* hydroxylated α-quartz SiO2(0001) surface with a geminal silanol density of 9.7 OH/nm², etch step (*O)2SiF2 + HF(g) + H2O(g) → (*O)SiF3 + *OH + H2O(g) (HF breaking the Si-O back bond, with H2O as the proton's relay), cell area 1.44 nm²: r2SCAN+rVV10 (remark: not checked against measurements; a better way to the gas may need less) desorption energy of the gaseous product 0.67 eV
* Si(110) surface with Cl termination, reaction GeH4(g) + Cl* → GeH3* + HCl(g) (exchange with a surface group; the two bonds swap partners) at a surface Si atom, surface supercell of 1.25 nm²: ωB97M-V//r2SCAN+rVV10 with a CCSD(T) cluster correction (remark: not checked against measurements; includes a rearrangement after desorption; includes the strain of a crowded layer) desorption energy of the gaseous product -2.36 eV